Calculated properties

formula, space group, functional, remark, net spin moment [Bohr magnetons per atom]
Cu2SiO5, P-1, DFT-r2SCAN, -, 0.06
rhombohedral LiAg₄Fe₃F₁₄, "R3̄m, rhombohedral", DFT-r2SCAN, the magnetic order is undecided, 0.23
MgZnBeS3, Pca21, r2SCAN+rVV10, -, 0.00
trigonal ErFeZn₂, "P3̄m1, trigonal", DFT-r2SCAN, 4f moments left out; the magnetic order is undecided, 0.65
monoclinic Co₂Mo₅N₈, "P2/m, monoclinic", DFT-r2SCAN, -, 0.00
orthorhombic TaMo₂C₂, "Pnma, orthorhombic", DFT-r2SCAN, -, 0.00
monoclinic MnNb₂N₃, "C2/m, monoclinic", DFT-r2SCAN, -, 0.00
trigonal ZrNb₃Mn₆Fe₂, "P3m1, trigonal", DFT-r2SCAN, -, 0.00
monoclinic Sr₅VSb₄, "C2, monoclinic", DFT-r2SCAN, -, 0.00
KLiMn5Cu2As5, P4/nmm, DFT-r2SCAN, -, 0.00
triclinic AuSbTe₃, "P1, triclinic", r2SCAN+rVV10, -, 0.00
orthorhombic AlMo₃N₅, "Pca2₁, orthorhombic", DFT-r2SCAN, -, 0.00
orthorhombic Mo₄Co₃Si₅, "Amm2, orthorhombic", DFT-r2SCAN, -, 0.00
monoclinic KCaZnTa₂N₅, "Cc, monoclinic", DFT-HSE06, -, 0.00
monoclinic Li₂FeF₄, "C2, monoclinic", r2SCAN+U, -, 0.00
orthorhombic BaFeAs₂, "Imm2, orthorhombic", DFT-r2SCAN, -, 0.00